CH3CH2CHCH2 adsorbed on the Mo(110) surface | rev-vdW-DF2 | ΔZPE_ads -0.07 eV | adsorbate net charge from Bader charge analysis -0.80 e | work-function difference between the surface with and without the adsorbate, one adsorbate per 1.12 nm² -0.63 eV | largest harmonic frequency of the adsorbed species 3006 cm^-1
SiH3Br on Si-terminated tetragonal MoSi2(112) | rev-vdW-DF2 | ΔZPE_ads 0.02 eV | adsorbate net charge from Bader charge analysis 0.01 e | work-function difference between the surface with and without the adsorbate, one adsorbate per 1.24 nm² -0.29 eV | largest harmonic frequency of the adsorbed species 2197 cm^-1
surface-bound CH3Cl on silicon-terminated CoSi2(111) | rev-vdW-DF2 | ΔZPE_ads 0.02 eV | adsorbate net charge from Bader charge analysis 0.02 e | work-function difference between the surface with and without the adsorbate, one adsorbate per 1.12 nm² -0.41 eV | largest harmonic frequency of the adsorbed species 3084 cm^-1
Ru(cymene)(chd) adsorbed on Ru(10-11), chd: 1,3-cyclohexadiene, cymene: p-cymene | rev-vdW-DF2 | ΔZPE_ads -0.14 eV | adsorbate net charge from Bader charge analysis -0.13 e | work-function difference between the surface with and without the adsorbate, one adsorbate per 1.59 nm² -1.23 eV | largest harmonic frequency of the adsorbed species 3083 cm^-1
O2 adsorbed on Si-terminated C49-TiSi2(021) (axes a < c < b) | rev-vdW-DF2 (remark: some starts fell apart, so it may be short-lived) | ΔZPE_ads 0.04 eV | adsorbate net charge from Bader charge analysis -1.34 e | work-function difference between the surface with and without the adsorbate, one adsorbate per 1.36 nm² 0.23 eV | largest harmonic frequency of the adsorbed species 743 cm^-1
SiH4 adsorbate on a Ni/Si-terminated NiSi(010) slab (bulk axes b < a < c) | rev-vdW-DF2 (remark: some starts fell apart, so it may be short-lived) | ΔZPE_ads 0.03 eV | adsorbate net charge from Bader charge analysis -0.04 e | work-function difference between the surface with and without the adsorbate, one adsorbate per 1.16 nm² -0.13 eV | largest harmonic frequency of the adsorbed species 2151 cm^-1
CF2O adsorbed on the Ir(211) surface | rev-vdW-DF2 | ΔZPE_ads -0.01 eV | adsorbate net charge from Bader charge analysis -0.61 e | work-function difference between the surface with and without the adsorbate, one adsorbate per 1.09 nm² 0.58 eV | largest harmonic frequency of the adsorbed species 1014 cm^-1
PF3/NiAl(110) with mixed Al/Ni termination | rev-vdW-DF2 | ΔZPE_ads 0.05 eV | adsorbate net charge from Bader charge analysis -0.13 e | work-function difference between the surface with and without the adsorbate, one adsorbate per 0.94 nm² 0.15 eV | largest harmonic frequency of the adsorbed species 808 cm^-1
SiO adsorbed on the Rh(211) surface | rev-vdW-DF2 | ΔZPE_ads 0.05 eV | adsorbate net charge from Bader charge analysis 0.24 e | work-function difference between the surface with and without the adsorbate, one adsorbate per 1.07 nm² 0.27 eV | largest harmonic frequency of the adsorbed species 889 cm^-1